Computed values

Compound & Space group & System & Functional & Remark & Magnetic moment per atom [μB per atom] \\
\hline
MnPt$_8$ & I4/mmm & +4.5% shear strain between [100] and [001] & HISS & - & 0.88 \\
PbInFeF6 & P3m1 & - & r2SCAN+rVV10 & - & 0.56 \\
BaRhSiO6 & P312 & - & HSE06 & - & 0.33 \\
Al$_4$FeMn$_3$ & P4/mmm & -1.5% biaxial strain in the (110) plane & r2SCAN & doubtful: it relaxed to a cell whose proportions differ from the given one's by over 8% & 1.09 \\
VSiC2 & Pmn21 & on the lattice of WSiC2 & r2SCAN & - & 0.24 \\
Hf$_4$S$_6$Se$_4$V & P3m1 & on the lattice of Hf4ZrS6Se4 & optB88-vdW & - & 0.07 \\
InNi$_3$ & Pm$\bar{3}$m & +1.2% uniaxial strain along [001] & r2SCAN+rVV10 & - & 0.24 \\
AlCuNbNi & F$\bar{4}$3m & on the lattice of ZrNiCuAl & SCAN & - & 0.00 \\
Cu$_6$MoNb & P4/mmm & on the lattice of NbMoAl6 & SOGGA & - & 0.22 \\
B$_2$FeRe & Amm2 & - & PBEsol & - & 0.36 \\
LiNiPd$_6$Pt$_4$ & I4/mmm & - & LDA & - & 0.12 \\
Co$_3$Ge & Pm$\bar{3}$m & - & rSCAN & - & 1.17 \\
CuGe$_2$MnSc & I$\bar{4}$m2 & - & PBEsol & - & 0.57 \\
Gd$_2$O$_7$Si$_2$ & C2/m & +0.75% biaxial strain in the (100) plane & DD-RSH-CAM & - & 1.27 \\
Ga$_2$NiRh$_3$ & P$\bar{3}$m1 & - & vdW-DF2 & - & 0.23 \\
CoNiPt$_2$ & P4/mmm & - & PBEsol & - & 0.88 \\